Calculated properties

Within PBEsol (partly with r2SCAN force constants) + T-matrix and Boltzmann transport, a lanthanum substitutional in diamond (carbon) (charge state +1, free-carrier scattering neglected) (remark: the same calculation in r2SCAN missed its lab check on dopants that give free carriers; from a small supercell, whose images affect the defect strongly) is found to have a threshold defect concentration (lowering the lattice thermal conductivity at 300 K by 10%) of 8.8e+17 cm⁻³ and a threshold defect concentration (lowering the lattice thermal conductivity at 300 K by 50%) of 1.3e+19 cm⁻³.